Simulation summary

hexagonal WS$_2$ (tungsten disulfide) (space group P6$_3$/mmc), 2D form, 2L / PBEsol (remark: doubtful: it includes the strain energy of another functional's geometry) / cleavage energy: 0.0 J m-2
rhombohedral GaS (gallium(II) sulfide) (space group R$\bar{3}$m), 2D form, 1L / PBE+D3(BJ) / cleavage energy: 0.3 J m-2
epsilon-gallium telluride, 2D form, 1L / PBE+D3(BJ) / cleavage energy: 0.3 J m-2
orthorhombic TaIrTe$_4$ (tantalum iridium telluride) (space group Pmn2$_1$), 2D form, 2L / PBE+D3(BJ) / cleavage energy: 0.6 J m-2
Mo2S3Se (space group P21/m), sheet, 3 layers / r2SCAN+rVV10 / cleavage energy: 0.4 J m-2
BiSbSeTe2 (space group Pm), sheet, 1 layer / PBE+D3(BJ) / cleavage energy: 0.5 J m-2
monoclinic I₂N₂NbW (space group #8), free-standing 2D crystal, thickness of 2 layers / LDA / cleavage energy: 0.5 J m-2
Sn2S3Se (space group Cm), sheet, 2 layers / PET-MAD-S 1.6+D3(BJ) (machine-learned potential) / cleavage energy: 0.3 J m-2
4H-lead iodide (space group P6$_3$mc), 2D form, 3L / PBE+D3(BJ) / cleavage energy: 0.2 J m-2
rhombohedral SbGaSe$_2$Te (space group R3m), 2D form, 2L / PBE+D3(BJ) / cleavage energy: 0.5 J m-2
alpha-germanium selenide (space group Pnma), 2D form, 2L / rev-vdW-DF2 / cleavage energy: 0.5 J m-2
4H-tin disulfide (space group P6$_3$mc), 2D form, 1L / PET-OMAD-S+D3(BJ) (machine-learned potential) / cleavage energy: 0.5 J m-2
AsSbSTe2 (space group R3m), sheet, 2 layers / PBE+D3(BJ) / cleavage energy: 0.5 J m-2
Sn3Se4S2 (space group P-1), sheet, 2 layers / PBE+D3(BJ) / cleavage energy: 0.4 J m-2
monoclinic W$_2$MoS$_6$ (space group Cm), 2D form, 1L / PBE+D3(BJ) / cleavage energy: 0.5 J m-2
2H epsilon-gallium selenide, 2D form, 3L / PBE+D3(BJ) / cleavage energy: 0.3 J m-2
AlOCl (space group Pmmn), sheet, 1 layer / PET-OMAD-S+D3(BJ) (machine-learned potential) / cleavage energy: 0.3 J m-2
CuSnO2 (space group P4mm), sheet, 1 layer / PBE+D3(BJ) (remark: doubtful) / cleavage energy: 0.4 J m-2
NbSe2 (space group R-3m), sheet, 3 layers / optB88-vdW / cleavage energy: 0.4 J m-2
monoclinic YCI (space group C2/m), 2D form, 2L / PBE+D3(BJ) / cleavage energy: 0.3 J m-2
monoclinic HfSnS$_2$Se$_2$ (space group P2/m), 2D form, 3L / PBE+D3(BJ) / cleavage energy: 0.4 J m-2
trigonal HfSSe (space group P3m1), 2D form, 2L / PBE+D3(BJ) / cleavage energy: 0.4 J m-2
monoclinic ordered Sb$_2$S$_{1.5}$Te$_{1.5}$ (space group Cm), 2D form, 1L / PBE+D3(BJ) / cleavage energy: 0.4 J m-2
monoclinic AgP$_2$VSe$_6$ (space group C2), 2D form, 1L / rev-vdW-DF2 (remark: doubtful: the cells may differ in a second way, such as a distortion that only some of them made, so their differences needn't come from the stated change) / cleavage energy: 0.3 J m-2